First-principles data

[LAK with a full core hole on r²SCAN geometries] amorphous indium gallium zinc oxide with an atomic ratio of In:Ga:Zn = 1:2:1, O atom (neighbours Ga at 1.84 Å (which has 4 O), Ga at 1.85 Å (4 O), Zn at 1.99 Å (4 O)), quenched structure 1, no defects, broadening of 1 eV, energy axis shifted so the ZnO peak matches experiment (remark: such values missed their lab check; a learned potential made the glass): O K-edge absorption threshold (taken at a cross-section of 0.25 Mb) = 532.97 eV, center of mass of the O K-edge XAS spectrum between 528 and 548 eV = 538.61 eV, oxygen K-edge absorption peak energy (1st of 4 peaks) = 534.7 eV, O K-edge absorption peak energy (2nd of 4 peaks) = 536.8 eV, O K-edge XAS peak energy E_peak (3rd of 4) = 542.2 eV, energy position of peak 4 of 4 in the O K-edge X-ray absorption near-edge structure = 544.6 eV
[ωB97M-V//ωB97X-D3(BJ)] gas-phase dissociation AcOtBu → tBu + OAc, parent molecule: tert-butyl acetate (remark: not checked against measurements): bond dissociation energy at 0 K = 3.80 eV
[r2SCAN meta-GGA] amorphous indium gallium zinc oxide with an atomic ratio of In:Ga:Zn = 5:1:6, O atom (bonded to 2 In and 1 Zn; to 2 In and 2 Zn without the defect; 2.94 Å from the defect) at interstitial H (charge -1; as H on metal; nearest metals Zn at 1.6 Å, Zn at 1.7 Å, In at 2.7 Å, In at 3.4 Å and Ga at 3.6 Å) (remark: such values missed their lab check; a learned potential made the glass; usually not the lowest form at this charge; includes a lasting rearrangement of the glass): oxygen-17 quadrupolar coupling C_Q = 4.51 MHz, electric field gradient asymmetry parameter = 0.71
[RPBE//rev-vdW-DF2] the reaction Al(acac)(CH3)2* → Al(acac)(CH3)* + CH3* on Rh(111), acac: acetylacetonate: E_TS relative to the gas-phase reactant = 0.57 eV
[HSE06-D3(BJ)//r²SCAN+rVV10] (010) YF3 surface, reaction YCl2* + F* + SiCl4(g) → YCl3* + SiFCl3(g) at a top Y atom (originally bonded to 8 F), simulation cell with a 1.66 nm² cross-section parallel to the surface (remark: not checked against measurements): ΔE_rxn for the ligand-uptake step = -0.41 eV
[ωB97M-V//ωB97X-D3(BJ)] gaseous Al(C5Me5), name: (pentamethylcyclopentadienyl)aluminium (remark: not checked against measurements): vertical ionization energy = 7.44 eV, adiabatic ionization energy (AIE) = 7.13 eV
[ωB97M-V//ωB97X-D3(BJ)] gaseous Ga, name: gallium atom (remark: not checked against measurements): adiabatic ionization energy (AIE) = 5.92 eV
[PBEsol ΔSCF on r²SCAN+rVV10 geometries] bare W(110) surface, N atom (in C8H23N4Ti; bonded to 2 C and Ti) of reacted Ti(NMe2)4 (split into C8H23N4Ti (on W) and H (on W)), 0.88 nm⁻² coverage (remark: not checked against measurements; other products may be lower; the hole is probably overscreened in this small cell; a charge-transfer final state, so the main line may lie higher): ΔBE(N 1s) relative to N bound to 2 C and Ti in TDMAT vapor, with the surface's pre-adsorption work function φ added = 0.28 eV
[r²SCAN+rVV10] Si0.5Ge0.5(100), with OH on each dimer's Si and H on its Ge, on alternate sides of the row, after replacing 2.4 OH per nm² by Cl, simulation cell with a 1.23 nm² cross-section parallel to the surface (remark: one random arrangement of the alloy): number of broken back bonds per cell = 0.0
[r²SCAN+rVV10] polar orthorhombic (Pca21) Hf0.5Zr0.5O2 with Mg on 3.12% of the cation sites and compensating vacancies on 1.56% of the O sites, (111) film at 0% biaxial strain, one quasi-random Zr16Hf15MgO63 cell, single domain, axis 1 the long one and 3 along the polarization as counted from fluorite (remark: not checked against measurements): C44 = 86 GPa, C55 = 84 GPa, C66 = 121 GPa
[ωB97M-V/C-PCM//B3LYP-D4] aqueous Si-N acid hydrolysis of Si(NH2)3-NHSiH3 (SiN cluster model) with H3O⁺, 3 extra explicit H2O, [etchant] = 1 M, associative pathway (remark: this method missed its lab check): G(reactant complex) − G(separated reactants) at 25 °C = -28.1 kJ mol⁻¹, free energy of the Si–O bond-forming transition state TS1 relative to the isolated reactants at 25 °C = -9.9 kJ mol⁻¹, ΔG for forming the first intermediate, an adduct, from the separate reactants at 25 °C = -22.5 kJ mol⁻¹, ΔG(TS2, 3 H transfers) vs. separated reactants at 25 °C = 1.7 kJ mol⁻¹, relative Gibbs energy of the adduct INT2 (25 °C, separated reactants as zero) = -76.1 kJ mol⁻¹, relative Gibbs energy of the third transition state (Si-O bond formation, 25 °C, separated reactants = 0) = -21.5 kJ mol⁻¹
[rev-vdW-DF2] reaction Cu(CH3CH(CH2)CH3)* → Cu(CH3C(CH2)CH3)* + H* on Al-terminated θ-CuAl2(001) (remark: the barrier may be too low, as DFT didn't follow the whole path): C-H bond length in the transition state (breaking bond) = 1.49 Å, magnitude of the imaginary vibrational wavenumber at the saddle point, slab kept rigid = 855 cm-1, net Bader charge of the adsorbate at the transition state = -0.83 e, ΔE_ZPE‡ for the forward reaction = -0.14 eV
[a mean-field microkinetic model on RPBE//rev-vdW-DF2 (worse than guessing on published processes)] Ru thermal ALD on Ru(0001) with Ru(TMM)(CO)3 as the precursor and (CH3)2NNH2 as the co-reactant, doses: 10 Pa for 2 s then 100 Pa for 10 s, with 5 s purges, tmm: trimethylenemethane (remark: this model missed its lab check; the model has no sink for the precursor's carbon, so any that stays limits growth; self-limited growth, with solid C favoured): net growth per cycle of ruthenium at a deposition temperature of 400 °C = 0.22 atoms/nm²
[PBE0-D3(BJ)/SMD//B3LYP-D4] aqueous-phase oxidation of Ge(SiH3)2(OH)-SiH3 (a model cluster for SiGe) with H2O2 at the Ge-Si bond, with 3 extra water molecules treated explicitly, 1 mol L⁻¹ etchant, oxidation via a multistep mechanism (remark: this method missed its lab check): G(reactant complex) − G(separated reactants) at 25 °C = 14.9 kJ mol⁻¹, ΔG_TS1 vs. isolated reactants (Si–O bond making plus 2 H transfers, T = 25 °C) = 71.5 kJ mol⁻¹, IM1 Gibbs energy minus the sum of the isolated reactant Gibbs energies (bond unbroken, T = 25 °C) = 56.7 kJ mol⁻¹, Gibbs free energy of TS2 (Ge–Si bond cleavage) relative to the separated reactants at 25 °C = 80.0 kJ mol⁻¹, ΔG(INT2) vs. separated reactants (bond broken, site left vacant, 25 °C) = 56.0 kJ mol⁻¹, Gibbs energy of the third transition state relative to the separated reactants (Ge-O forms, O-O breaks and 2 H transfers, 25 °C) = 98.5 kJ/mol
[r2SCAN meta-GGA] amorphous indium gallium zinc oxide with an atomic ratio of In:Ga:Zn = 2:2:1, O atom (bonded to 1 In, 2 Ga and 1 Zn; to 1 In and 2 Ga without the defect; 3.22 Å from the defect) at interstitial H (charge +1; as a hydroxyl; nearest metals Ga at 2.2 Å, Ga at 2.5 Å, Ga at 2.7 Å, In at 2.8 Å and Ga at 3.3 Å) (remark: such values missed their lab check; a learned potential made the glass): oxygen-17 quadrupolar coupling C_Q = 3.49 MHz, electric field gradient asymmetry parameter = 0.86
[HSE06 hybrid DFT] wurtzite GaN, Li-for-Ga substitution, M_tot = 1 μ_B at q = -1, M_tot = 0 μ_B at q = -2 (remark: such energies were too low in their lab check): classical (Franck-Condon) emission energy for radiative electron capture at charge -1 = 1.25 eV, vertical photoionisation energy for electron release from charge state -2 = 2.61 eV, vertical PL energy, valence band hole captured by the defect at q = -2 = 0.61 eV, vertical photoionization energy for hole emission from charge state -1 = 1.96 eV
[transition-state theory on ωB97M-V//r²SCAN+rVV10] Si(111) with a full layer of H, one on each top Si atom, etch step (*Si)2SiF2 + HF(g) → (*Si)SiF3 + *SiH (HF breaking the Si-Si back bond; once the site has reacted with 1 HF), simulation cell with a 1.15 nm² cross-section parallel to the surface (remark: r2SCAN+rVV10 missed its lab check on barriers): log10(rate/s⁻¹) per free site, from the gas at 1 Torr and 25 °C = -17.1, log10(rate/s⁻¹) per free site, from the gas at 1 Torr and 250 °C = -8.7, log10(rate/s⁻¹) per free site, from the gas at 1 Torr and 600 °C = -4.1, log10(k/s⁻¹) from the adsorbed state at 25 °C = -11.6, log10(k/s⁻¹) from the adsorbed state at 250 °C = -1.7
[r²SCAN ΔSCF on r²SCAN+rVV10 geometries] dried amorphous SiO2 surface with strained, exposed Si and a free OH density of 1.4 nm⁻², surface Si atom (bonded to 4 O, and to C of the adsorbate; 1.0 Å below the adsorbate-free surface's top heavy atom) beside intact adsorbed AlMe3, 0.69 nm⁻² coverage (remark: its lab check passed, but had no case like this; one small patch, and a learned potential made the glass; the surface is metastable, as it has a lower form; partly dissociated, with a bond stretched by over 18%; at best metastable, as a reacted form is lower): Si 2p3/2 core-level binding energy (CLBE, from the surface's pre-adsorption vacuum level, aligned to one measured peak) = 108.91 eV, Si 2p3/2 CLS relative to the substrate component = 0.10 eV, initial-state part of BE(Si 2p3/2) − BE(substrate Si 2p3/2) = 0.47 eV, final-state contribution to the Si 2p3/2 core-level shift relative to the substrate peak = -0.37 eV
[rev-vdW-DF2] Al(CH2CHCH2)(N(CH3)2) adsorbed on Al/Ir-terminated IrAl(110) (remark: this method missed its lab check): energy of formation from Al(s), CH4(g), NH3(g) and H2(g) = 1.94 eV
[ωB97M-V//ωB97X-D3(BJ)] gaseous AuI2, name: gold diiodide (remark: a ground state's spin is unsure): energy of the optimised cation relative to the vertically ionised molecule = -0.04 eV
[r²SCAN with HSE06 band edges + a polaron self-interaction correction] sinoite (Si2ON2), In-for-Si substitution (remark: such peaks were too low in GaN; this method missed its lab check on levels): luminescence band maximum for radiative capture of an electron by the defect with charge 0 = 4.16 eV
[CCSD(T)//ωB97X-D3(BJ)] gas-phase dissociative ionization e⁻ + Mo(O)MeCl → MoOCl + CH3⁺ + 2 e⁻ (remark: not checked against measurements; some of this molecule's thresholds have a large triples correction): thermochemical onset at 0 K = 12.57 eV
[r²SCAN+rVV10] NH2/NH-terminated amorphous Si3N4 (4.3 NH2/nm², 4.3 NH/nm²), reaction N-H* + HfI4 → N-HfI3* + HI at a full inhibitor layer of acetylacetone (enol) (bound by Hacac + NH2* → C5H7O2* + NH3; 3.4 per nm²), less one molecule per cell,, cell footprint 1.16 nm² (remark: not checked against measurements; its edge-sharing tetrahedra may be unusually reactive; one patch of a glass that a learned potential made; the slab has a lower form): ΔE_r for non-interacting reactants going to non-interacting products = 0.15 eV
[r²SCAN on r²SCAN+rVV10 geometries] clean TiN(100), C atom (bonded to 3 H and C) of intact adsorbed SiMe3(OEt), 0.86 nm⁻² coverage (remark: the hole is probably overscreened in this small cell): C Bader charge (core-hole state, incl. hole charge) = -1.18 e, adsorbate Bader electron gain in the core-hole state (overstates charge transfer) = 0.62
[harmonic transition-state theory on rev-vdW-DF2] NH2NH* dissociation into NH2* + NH* on the nitrogen-terminated (10-11) surface of ε-TaN (remark: this method missed its lab check on barriers): 200 °C forward rate constant, log10(k/s⁻¹) = 10.7, 300 °C forward rate constant, log10(k/s⁻¹) = 11.2, 400 °C forward rate constant, log10(k/s⁻¹) = 11.6, log10 of the reverse rate constant in s⁻¹ at 300 °C, per site at unit coverages = -15.7
[ωB97X-D3(BJ)] activated complex through which In(CH3)3 and SiCl4 exchange ligands in the gas phase to form In(CH3)2Cl and SiCl3CH3, singlet PES: imag. freq. (abs. value) = 245 cm-1, net Hirshfeld charge on the first reactant moiety = 0.05 e
[DFT (PBEsol)] wurtzite-type ZnO containing 2.08 at.% substitutional selenium on an anion basis, supercell of Zn48O47Se, σ_ij = 0 for all components (remark: not checked against measurements; the gap is narrow, which makes responses unsure): ε_⊥^S (static, E ⊥ c) = 10.26, clamped static relative permittivity along the c axis = 11.15
[ωB97M-V//ωB97X-D3(BJ)] BF⁺ formation from gas-phase BFBr (e⁻ + BFBr → BF⁺ + Br + 2e⁻) (remark: not checked against measurements): thermochemical onset at 0 K = 12.99 eV
[r²SCAN-D4/SMD//B3LYP-D4] breaking of the Zr-O bond in a cluster model of ZrO2, Zr(OH)2F-OZr(OH)3, by aqueous H2O2 along a pathway that preserves the latter's O-O bond, extra explicit waters: 3, etchant: 1 M, path: new group binds to the metal first (remark: this method missed its lab check; the change with temperature is unreliable; a lower path may exist; the metal has fewer neighbors than in many solids, so may react far more easily than its film; the metal may hold too few waters; ωB97M-V's barriers on metals are below measured ones; forms with a further bridge, which can be much lower, were left out): common logarithm of the transition-state theory (TST) rate per bond per second in 1 molar etchant at 80 °C = -0.5
[TASK on r²SCAN geometries] β-phase Ga2O3 (C2/m) at a doping level of 1.6×10²¹ cm⁻³ (F substituting for 2.78% of the O atoms), periodic supercell, dopant charge state q = 0, site next to 3 Ga (1 on tetrahedral sites), undoped r2SCAN cell parameters, site point group m, SOC not included (remark: the same calculation in HSE06 missed its lab check; another form is close in energy, and other methods may prefer it): calculated shift in bandgap energy from the undoped to the doped crystal (host-like band edges) = -0.117 eV
[r²SCAN with a full core hole] a-InGaZnO4 (low density, 4.75 g/cc), O atom (neighbours Zn at 2.05 Å (which has 5 O), In at 2.18 Å (5 O), In at 2.21 Å (6 O), In at 2.31 Å (6 O)), no defects, quench no. 1, restructured to lower energy, spectral broadening 1 eV, energy calibration based on the experimental peak position of ZnO (remark: not checked against measurements; a learned potential made the glass): O K-edge absorption cross section at the 1st of 2 peaks = 1.41 Mb, oxygen K-edge photoabsorption cross section at peak 2 of 2 = 0.77 Mb
[B2GP-PLYP-D3(BJ)//ωB97X-D3(BJ)] dissociative electron capture by gaseous TiOI to give TiI⁻ and atomic oxygen (remark: not checked against measurements): thermochemical onset at 0 K = 5.98 eV